Calculated properties

isolated slab with 4 metal-atom layers built from bulk ferroelectric Pca21 ZrO2 in the (010) orientation, polar along c, each face carrying 2 × 2 F in place of 2 O per 27 Å²
functional: LDA on r2SCAN+rVV10 geometries
remark: not checked against measurements; the bare film is only metastable; it may have no barrier to the lower form; only metastable
substitution energy per O replaced with 2 F, relative to the clean slab, with HF as reactant and H2O as by-product (negative if exothermic): -2.466 eV

isolated slab with 6 metal-atom layers built from bulk ferroelectric Pca21 Hf0.5Zr0.5O2 in the (010) orientation, c-axis polarization, alternating hafnium and zirconium planes, HF uptake of 2 per 27 Å² per side
functional: one-shot HSE06 on r2SCAN+rVV10 orbitals and geometries
remark: not checked against measurements; the bare film is only metastable
reaction energy per HF taken up by the bare film (negative if exothermic): -2.211 eV

isolated slab with 8 metal-atom layers built from bulk ferroelectric Pca21 HfO2 in the (101) orientation, polar axis ∥ c, biaxial strain ε = -1.5%, 1 × (OH⁻ on the +P face, H⁺ on the −P face) added per 35 Å² surface cell
functional: PBEsol on r2SCAN+rVV10 geometries
remark: not checked against measurements; the bare film is only metastable
energy of reaction of the pristine film with H2O, per charge pair formed on its faces (negative if exothermic): -3.610 eV